First-principles data

With HISS, we obtain for La4Pt2Cu3Ag3 [Fmm2] (remark: doubtful: it relaxed to a cell whose proportions differ from the given one's by over 8%) a calculated band-gap energy of 0.00 eV.

With HSE12s, we obtain for Zn2Si [Fm-3m] (+2% biaxial (001) strain at constant perpendicular cell length) a calculated band-gap energy of 0.00 eV.

With r2SCANh, we obtain for wurtzite beryllium selenide [P6_3mc] a calculated band-gap energy of 4.28 eV. In experiments on BeSe (F-43m), the band gap is 4.0 eV.

Calculations on Ti3Fe [Immm] with AM05 yield a calculated band-gap energy of 0.00 eV.

With mBJ, we obtain for Cd2Si2AsP3 [C2] (at the lattice parameters of Cd2Ge2AsP3) a calculated band-gap energy of 2.06 eV.

Calculations on Ba2CuZn [R3m] with HSE06+D3(BJ) yield a calculated band-gap energy of 0.00 eV.

With HSE06, we obtain for Mn2AlSi [P4/mmm] a calculated band-gap energy of 0.00 eV.

With HSE06, we obtain for Sc2AsPO6 [R3m] a calculated band-gap energy of 4.98 eV.

Calculations on In3AlSb3As [Cm] (-1.5% uniaxial strain along [100]) with B3PW91 yield a calculated band-gap energy of 0.90 eV.

Calculations on RbAu3Si [R3m] ((11-20) in-plane biaxial strain of +1.5%) with HSE06 yield a calculated band-gap energy of 0.26 eV.

With HSEsol, we obtain for NiPdCu8In2 [Immm] a calculated band-gap energy of 0.00 eV.

With M11, we obtain for Ca2LaTaO6 [R-3] a calculated band-gap energy of 10.58 eV.